[r2SCAN+rVV10] trigonal Zr(HPO3)2 (P-3m1): volumetric mass density = 3.08 g cm⁻³, energy above the convex hull of competing phases = -19 meV per atom, crystal binding energy relative to isolated atoms = 5.50 eV/atom
[r²SCAN] hexagonal Mo6Mn6P7 (P-6): maximum local magnetic moment = 3.63 μB, volume magnetization μ0M = 0.05 T, unsigned degree of spin polarisation at EF = 24 %, lowest energy among non-FM spin configurations, referenced to FM = -41 meV per magnetic atom
[r²SCAN] trigonal VMnSb2 (P-3m1): volumetric mass density = 6.83 g cm⁻³, density of states at the Fermi level = 0.54 per eV per atom
[PBE+U] monoclinic VP2O7 (P21) (remark: the magnetic order is undecided): total magnetic moment per atom = 0.10 μB/atom
[r²SCAN] tetragonal Cs2HgPdF6 (P4/mmm): maximum local magnetic moment = 1.30 μB, volume magnetization μ0M = 0.00 T, lowest energy among non-FM spin configurations, referenced to FM = -148 meV per magnetic atom
[HSE] tetragonal Na2LuBiS4 (I-4m2): computed energy gap = 1.50 eV
[r²SCAN] pyrochlore La2Hf2O7: mean atomic volume = 14.2 Å3/atom
[r2SCAN+D4 with independent particles and HSE06's gap] triclinic ZrNbI5 (P-1), gap: HSE06, wavelength: 589, thickness: 500: polarization anisotropy of the absorption onset = 0.13 eV, α at λ = 589 nm = 6.26 per μm, maximum theoretical power conversion efficiency (PCE) of a solar absorber layer 500 nm thick = 27.1 %, high-frequency dielectric constant ε∞ in the independent-particle approximation = 7.45
[r²SCAN] chalcopyrite BeSiAs2 (I-42d): total magnetic moment per atom = 0.00 μB/atom
[GGA-PBE] orthorhombic SrZrSe3 (Pnma): formation enthalpy = -1.62 eV/atom
[HSE] CaPbBr4 (C2/m): computed Eg^dir = 4.10 eV
[r2SCAN+U] rhombohedral Na4CuFe3O8 (R-3m): formation enthalpy = -1.64 eV/atom
[GGA-PBE] hexagonal BaPt2 (P6/mmm): volumetric mass density = 11.06 g cm⁻³, energy above the convex hull of competing phases = 21 meV per atom, crystal binding energy relative to isolated atoms = 5.07 eV/atom, density of states at the Fermi level = 0.16 per eV per atom
[r2SCAN+U] cubic Ba2NiMnO6 (Fm-3m): total magnetic moment per atom = 0.30 μB/atom
[r²SCAN] triclinic Sr5PdZn4 (P-1): formation enthalpy = -0.29 eV/atom
[r²SCAN] orthorhombic Y2Te3 (Immm): volumetric mass density = 5.83 g cm⁻³, energy above the convex hull of competing phases = 93 meV per atom, crystal binding energy relative to isolated atoms = 4.61 eV/atom, density of states at the Fermi level = 0.02 per eV per atom